Calculated properties

formula & case & functional & remark & net Ni loading per cycle at T = 100 °C [atoms/nm²] & net Si loading per cycle at T = 100 °C [atoms/nm²] & net Ni loading per cycle at T = 400 °C [atoms/nm²] & net Si loading per cycle at T = 400 °C [atoms/nm²] \\
\hline
thermal ALD of Ni2Si on Ni-terminated δ-Ni2Si(100) (axes b < a < c) from Ni(iPr-amd)2, then SiH2I2 & doses: 10 Pa for 2 s then 100 Pa for 10 s, with 5 s purges, iPr-amd: N,N'-diisopropylacetamidinate & a mean-field microkinetic model on optB88-vdW//rev-vdW-DF2 (worse than guessing on published processes) & this model missed its lab check; growth from the precursor alone may be false; the model has no sink for the precursor's carbon, so any that stays limits growth; some by-products' volatility is assumed; saturation is unsure, as dense layers rebuild the surface; unlimited, CVD-like growth from an endless supply of gas, off the film's composition, with solid C favoured & 0.17 & 0.34 & 2000 & 4000 \\